First-principles data

compound  case  method  remark  G_rel of the product complex (25 °C, reference: infinitely separated reactants) [kJ/mol]
aqueous cleavage of the Si-O bond of SiF2-O in the ring SiF2O(SiH2O)2 (a cluster model of strained SiO2) by water  3 further explicit waters, in pure water, associative path  r²SCAN-D4/SMD//B3LYP-D4  this method missed its lab check  -7.8